DFT-HSE06 predicts that TlInSi₂Se₆ (space group No. 140) has a theoretical least direct gap of 2.74 eV.